Computed values

Formula, Space group, Theory, Remark, Result
RhIrO4, Cmmm, DFT-r2SCAN, -, formation energy -0.98 eV/atom
HfFe4B4, P42/nmc, DFT-r2SCAN, -, average QTAIM atomic volume of Hf 11.9 Å³; average QTAIM atomic volume of Fe 9.8 Å³; average QTAIM atomic volume of B 8.0 Å³
Ba3Mg2In4, C2/m, DFT-r2SCAN, -, "plasma energy 2.31 eV; square root of the mean-square Fermi velocity 3.22 ×10⁵ m/s; ρ·λ 35.3 ×10⁻¹⁶ Ω m²; min. plasma freq. 1.74 eV; ω_p,max 2.76 eV; product of bulk resistivity and mean free path (ρ_0λ) along the optimal axis 24.9 ×10⁻¹⁶ Ω m²"
TmWC2, Pnma, DFT-r2SCAN, -, formation energy -0.45 eV/atom
FeGa(BO3)2, R-3, r2SCAN+U, -, average net Bader charge per Fe atom 2.02 e; average net Bader charge per Ga atom 2.07 e; average net Bader charge per B atom 2.43 e; average net Bader charge per O atom -1.49 e
PbMnPaO6, C2, DFT-r2SCAN, -, volume per atom 13.2 Å³/atom
Co2Pt2O7, Fd-3m, r2SCAN+U, "metallic, and in good metals electrons carry most of the heat", "bulk modulus divided by modulus of rigidity 1.91; longitudinal elastic wave velocity (v_l) 5.70 km s⁻¹; v_t 3.16 km s⁻¹; Debye velocity 3.52 km s⁻¹; T_Debye 480 K; κ_L,min 1.4 W/(m K)"
CrCo2Ir, Ama2, DFT-r2SCAN, -, average net Bader charge per Cr atom 0.89 e; average net Bader charge per Co atom 0.02 e; average net Bader charge per Ir atom -0.92 e